Relaxed structures from a DFT study of the gas-phase ligand exchange MoH3Cl2 + AlH3 → MoH4Cl + AlH2Cl

They can include metastable forms and fragments. Learned potentials proposed many of the starting structures.

A free molecule (1 Cl, 4 H and 1 Mo atoms, doublet), relaxed in ωB97X-D3(BJ):
6
pbc="F F F"
Mo 0.159 0.177 -0.108
Cl -0.574 0.826 -2.098
H 0.065 1.342 1.092
H -1.026 -0.219 0.962
H 1.56 -0.742 -0.131
H -0.185 -1.384 0.283

The products' complex (1 Al, 2 Cl, 6 H and 1 Mo atoms, doublet), relaxed in ωB97X-D3(BJ):
10
pbc="F F F"
Mo -1.129 -0.134 0.148
Cl 2.531 1.288 1.453
Cl -3.329 0.395 0.119
H -0.886 -1.353 1.241
H -0.8 -1.49 -0.718
H -0.148 1.306 0.165
Al 1.414 0.505 -0.154
H -0.283 -0.157 -1.28
H 2.145 0.421 -1.539
H 0.484 -0.782 0.564
